Q: What does DFT-PBE give for IrFe (R3̄m) (+1.5% biaxial strain parallel to (0001)) (remark: doubtful: the average over energy may be far from the value at the Fermi level itself, and can even change the other way)?
A: The density of states within about 0.4 eV of the Fermi level is 0.892 states/eV per atom.

Task: estimate the DFT-PBEsol result for HfW₃S₈ (P6̄m2).
Answer: density of states within about 0.4 eV of the Fermi level 0.105 states/eV per atom

Task: estimate the PBE+D3(BJ) result for ReVS₂Te₂ (Pm).
Answer: density of states within about 0.4 eV of the Fermi level 0.492 states/eV per atom

Q: What does r2SCAN+rVV10 give for V3Hf2Ta3C8 (Pm) (+2% biaxial strain in the (100) plane)?
A: The density of states within about 0.4 eV of the Fermi level is 0.459 states/eV per atom.

Q: What does DFT-PBE give for Al₈CuRuMo₂ (Pmm2) (-1% biaxial strain parallel to (001))?
A: The density of states within about 0.4 eV of the Fermi level is 0.466 states/eV per atom.

Task: estimate the DFT (LDA) result for NiCo₃Si₈ (Pm3̄m) (uniaxially strained by +2% along [110]).
Answer: density of states within about 0.4 eV of the Fermi level 0.296 states/eV per atom

Task: estimate the DFT (LDA) result for NbSiC₂ (P3m1) (25% unlike-species pairs, P3m1 ordering).
Answer: density of states within about 0.4 eV of the Fermi level 0.299 states/eV per atom

Task: estimate the DFT-PBEsol result for ZrHfN₂ (Fdd2).
Answer: density of states within about 0.4 eV of the Fermi level 0.253 states/eV per atom and energy relative to the P-6m2 order 0.554 meV/atom